| crystal | symmetry | functional | remark | formation energy from the elements [eV atom⁻¹] |
|---|---|---|---|---|
| monoclinic Be1 Hg1 S3 Se1 Zn2 | Cm, #8 | r2SCAN+rVV10 | - | -0.8 |
| orthorhombic Nb1 O5 Ta1 | Immm, #71 | MACE-MPA-0 (machine-learned potential) | - | -2.9 |
| trigonal Hf1 S6 Se2 Sn3 | P3m1, #156 | MACE-MPA-0 (machine-learned potential) | doubtful: it includes the strain energy of another functional's geometry | -0.7 |
| hexagonal As1 C2 Cr4 Ge1 | P-6m2, #187 | AM05 | doubtful: it includes the strain energy of another functional's geometry | 0.0 |